Computed values

With DFT-PBEsol, we obtain for In2Ga2N3Sb in R3m (at 4 GPa) a lowest optical phonon frequency at Γ (imaginary shown as negative) of 28.31 cm⁻¹.
Calculations on Cs2PbSb2 in Ibam with DFT-r2SCAN (remark: without LO-TO splitting) yield a highest phonon wavenumber at q = 0 (without LO–TO splitting) of 148 cm⁻¹.